First-principles data

At the r²SCAN level, MgIn2SeS3 (space group P1) (+3.6% uniaxial strain along [100]) shows a total (electronic + ionic) dielectric constant of 8.